Computed values

Q: What does r2SCAN meta-GGA give for Pm2HgSe (P4/mmm)?
A: The enthalpy of formation is -1.28 eV/atom.

Task: estimate the HSEsol result for CoTe7Se8O32 (P1).
Answer: enthalpy of formation -0.85 eV/atom

Task: estimate the r2SCAN meta-GGA result for In7GeIrO8 (F-43m).
Answer: enthalpy of formation -1.53 eV/atom

Q: What does r2SCAN+rVV10 give for Zn3MnS4 (P3m1)?
A: The enthalpy of formation is -0.99 eV/atom.